Relaxed structures from a DFT study of an N dangling bond (backed by two Ga and one Al) near the interface of Si3N4 on the polar faces of Al0.25Ga0.75N

They can include metastable forms and reference structures, such as a clean host or a free molecule. Learned potentials proposed many of the starting structures, and made any amorphous part.

A reaction's end (Al20Ga55H21N146Si50), relaxed in HSE06:
292
Lattice="11.4786 0 0 -0.4415 11.4701 0 -0.3003 -0.2072 23.7841" pbc="T T T"
H 7.359 10.314 0.029
N 10.212 1.202 0.474
N 0.053 6.631 0.523
N 9.188 4.413 0.677
N 7.009 1.98 0.794
N 3.846 2.711 0.836
N 0.764 3.524 0.837
N 6.103 5.021 0.766
N 10.588 9.688 0.837
N 4.345 11.098 0.804
N 8.329 7.378 0.928
N 5.271 8.045 0.931
N 2.153 8.918 0.871
N 1.654 0.422 0.968
N 3.116 5.81 0.956
N 7.501 10.423 1.019
Ga 8.757 2.506 1.255
Ga 1.84 7.134 1.322
Ga 10.173 7.869 1.34
Al 9.287 10.965 1.338
Al 0.426 1.676 1.368
Ga 5.703 3.187 1.409
Ga 10.976 4.89 1.396
Ga 7.85 5.581 1.446
Al 0.916 10.152 1.4
Ga 6.574 0.277 1.452
Ga 3.37 0.892 1.465
Ga 2.593 4.112 1.464
Al 4.773 6.277 1.462
Ga 3.856 9.309 1.488
Ga 7.003 8.633 1.561
N 9.242 10.944 3.249
N 0.368 1.765 3.28
N 8.805 2.52 3.257
N 10.976 4.851 3.307
N 10.121 7.845 3.299
N 0.864 10.099 3.35
N 6.551 0.212 3.389
N 3.511 0.959 3.401
N 5.677 3.322 3.362
N 2.59 4.054 3.408
N 7.84 5.55 3.368
N 4.842 6.33 3.381
N 1.748 7.1 3.384
N 3.936 9.331 3.443
N 6.972 8.616 3.466
Ga 1.695 0.447 3.921
Ga 10.113 1.247 3.948
Ga 7.014 2.018 3.941
Al 3.049 5.836 3.919
Ga 10.57 9.654 3.935
Ga 3.916 2.758 3.995
Ga 0.816 3.528 3.966
Ga 9.219 4.293 3.951
Al 6.101 5.06 3.978
Ga -0.007 6.613 3.989
Ga 8.353 7.345 3.981
Al 5.232 8.085 4.019
Al 2.155 8.857 3.955
Ga 7.473 10.436 3.982
Ga 4.362 11.138 4.041
N 1.705 0.469 5.9
N 10.108 1.231 5.901
N 7.001 1.962 5.91
N 3.907 2.754 5.937
N 0.785 3.548 5.923
N 9.263 4.301 5.903
N 6.121 5.043 5.864
N 3.014 5.841 5.854
N -0.023 6.559 5.947
N 8.348 7.36 5.919
N 5.209 8.127 5.903
N 2.176 8.856 5.888
N 10.544 9.653 5.891
N 7.435 10.457 5.933
N 4.382 11.135 5.996
Al 6.559 0.215 6.535
Ga 8.774 2.502 6.516
Ga 5.679 3.261 6.535
Ga 2.58 4.056 6.521
Al 10.994 4.806 6.523
Ga 7.886 5.559 6.497
Ga 4.785 6.321 6.513
Al 1.734 7.1 6.475
Ga 10.126 7.875 6.532
Ga 6.988 8.644 6.506
Al 3.902 9.365 6.512
Ga 0.848 10.146 6.535
Ga 9.224 10.918 6.546
Ga 3.464 0.966 6.563
Ga 0.397 1.741 6.558
N 6.546 0.217 8.441
N 10.998 4.791 8.422
N 7.835 5.554 8.436
N 1.733 7.097 8.375
N 3.93 9.33 8.411
N 3.431 1.003 8.529
N 0.424 1.702 8.532
N 8.765 2.503 8.46
N 5.639 3.285 8.495
N 2.618 4.009 8.485
N 4.834 6.315 8.477
N 10.112 7.911 8.478
N 6.954 8.627 8.453
N 0.854 10.193 8.519
N 9.219 10.917 8.5
Ga 9.206 4.311 9.027
Al 6.113 5.034 9.048
Ga -0.03 6.605 9.018
Ga 8.321 7.36 9.014
Al 5.229 8.09 9.022
Ga 10.096 1.237 9.107
Ga 6.988 1.999 9.09
Al 3.904 2.76 9.099
Ga 0.85 3.517 9.126
Ga 3.027 5.818 9.081
Ga 2.16 8.858 9.098
Ga 7.435 10.408 9.081
Ga 4.317 11.133 9.056
Al 1.725 0.455 9.162
Ga 10.569 9.694 9.182
N 6.13 5.002 10.944
N -0.018 6.642 10.947
N 8.344 7.381 10.925
N 5.213 8.085 10.914
N 3.905 2.767 11.002
N 9.197 4.312 10.953
N 2.965 5.843 11.033
N 7.433 10.41 11.048
N 4.268 11.047 11.002
N 1.694 0.455 11.094
N 10.072 1.296 11.054
N 7.04 1.979 11.065
N 0.821 3.498 11.127
N 2.178 8.806 11.073
N 10.561 9.755 11.208
Ga 10.969 4.866 11.518
Ga 4.783 6.272 11.547
Ga 6.468 0.165 11.587
Al 0.357 1.71 11.642
Al 8.788 2.578 11.573
Ga 5.673 3.231 11.621
Ga 7.862 5.619 11.574
Ga 10.098 7.901 11.596
Ga 6.983 8.595 11.559
Al 3.926 9.264 11.59
Ga 3.485 0.968 11.695
Al 1.669 7.072 11.667
Ga 9.134 11.026 11.743
Ga 2.604 4.06 11.77
Ga 0.943 10.118 11.852
H 0.239 1.512 13.223
H 3.756 1.136 13.288
N 6.088 0.012 13.421
N 8.935 2.944 13.382
N 10.789 5.198 13.448
N 5.003 6.103 13.45
N 8.069 5.767 13.493
N 1.381 7.155 13.543
N 9.979 7.813 13.492
N 6.969 8.278 13.45
N 4.047 8.685 13.55
N 5.564 3.141 13.729
N 2.942 4.278 13.652
N 9.006 0.008 13.809
N 1.567 9.833 13.812
H 6.533 3.391 13.949
H -0.025 4.534 13.868
Si 9.145 4.565 13.922
H 4.254 9.62 13.935
Si 8.383 7.407 13.998
Si 5.478 7.613 14.033
Si -0.227 6.838 14.103
Si 4.542 4.652 14.205
H 0.44 2.648 14.292
Si 2.372 8.346 14.302
Si 5.585 1.348 14.431
H 9.305 10.986 14.357
Si 6.944 11.197 14.487
Si 8.824 1.726 14.563
N 0.546 3.384 15.002
N 7.242 1.391 15.146
Si 2.163 3.906 15.112
Si 0.885 10.602 15.102
N 1.515 0.802 15.38
N 10.659 10.653 15.523
N 9.196 4.316 15.59
N 3.356 2.744 15.702
N 5.675 7.659 15.748
N 8.446 7.85 15.71
N 4.642 0.472 15.762
N 10.085 1.837 15.766
N 6.578 10.187 15.795
N 4.687 4.842 15.941
N -0.403 6.784 15.857
Si 10.607 3.456 16.014
N 2.796 8.045 15.999
Si -0.11 0.809 16.126
Si 3.013 1.183 16.135
H 9.036 5.107 16.197
N 1.931 5.255 16.242
Si 7.021 8.592 16.282
Si 9.788 7.572 16.737
Si 4.361 7.934 16.738
N 1.262 10.015 16.743
Si 4.517 3.353 16.829
Si 5.246 10.87 16.764
H 6.384 2.049 16.919
Si 3.423 5.403 17.043
Si 0.474 5.747 16.991
Si -0.388 10.196 17.138
Si 2.495 9.16 17.425
N 4.224 9.579 17.373
N 11.059 4.208 17.458
N 5.663 2.362 17.575
H 6.799 6.049 17.691
N 2.571 1.353 17.784
N 10.271 8.913 17.772
N -0.154 0.311 17.856
N 9.39 6.425 17.938
N 4.04 6.709 17.947
N 6.792 0.123 18.044
N 7.062 8.775 18.003
H 1.939 0.652 18.14
N 3.478 4.015 18.05
N 0.587 6.747 18.422
H 8.736 2.143 18.52
Si 7.92 5.986 18.644
Si 7.34 10.371 18.72
Si 2.658 2.737 18.775
Si 10.055 3.889 18.895
Si 5.864 1.296 19.008
N 9.642 2.209 18.973
N 8.348 4.425 19.195
Si 10.558 6.509 19.223
N 2.091 8.846 19.174
Si 10.352 0.685 19.271
N 8.947 10.68 19.335
Si 10.061 9.291 19.461
Si 6.5 8.121 19.563
Si 4.261 6.275 19.66
N 4.933 -0.108 19.839
N 1.31 3.018 19.833
Si 1.581 7.252 19.765
N 3.845 2.294 19.925
N 10.931 4.971 19.919
N 5.416 4.909 20.017
N 2.555 5.861 20.113
N 7.487 6.856 20.095
N 4.885 7.938 20.119
N 6.389 2.48 20.225
N 9.879 7.773 20.159
N 6.631 9.758 20.17
Si 7.11 4.047 20.3
N 2.149 0.301 20.38
N -0.076 9.905 20.395
Si 1.636 10.062 20.364
Si 1.116 4.652 20.47
Si 3.765 0.775 20.636
Si 4.894 3.379 20.609
Si 4.825 9.747 20.628
Si 1.118 1.591 20.918
H -0.432 10.708 20.933
N 10.982 0.927 20.995
Si 8.687 7.362 21.319
H 0.137 8.211 21.331
N 0.691 7.358 21.364
N 3.073 9.772 21.585
Si 7.267 10.09 21.773
N 8.37 0.269 22.032
N 7.348 4.317 22.032
H 2.947 8.847 22.005
N 0.772 4.826 22.176
N 9.548 6.025 22.199
N 8.187 8.735 22.161
N 5.506 10.138 22.244
N 4.051 0.917 22.313
N 4.504 3.622 22.262
H 7.574 0.812 22.385
Si 9.813 1.25 22.401
N 1.671 2.292 22.393
N 10.114 3.029 22.38
H 5.449 6.115 22.385
Si -0.159 6.243 22.505
Si 8.963 4.402 22.694
Si 5.762 4.735 22.805
Si 3.415 2.401 22.913
Si 0.371 3.35 22.905
Si 4.09 10.859 22.875
H 10.265 9.466 23.6
H 7.97 7.329 23.705
H 5.005 7.878 23.698
